STe3TiV (space group P3m1) / rVV10 / volume 25 Å³/atom
B6LaPt12 (space group R-3m) / r²SCAN / density of states within about 0.4 eV of the Fermi level 0.328 states/eV per atom
CoCuRuTa (space group Pmmm) / HSE06 / net moment 0.3 μB/atom
Mo5V3 (space group Cmmm) / TASK / density of states within about 0.2 eV of the Fermi level 0.454 states/eV per atom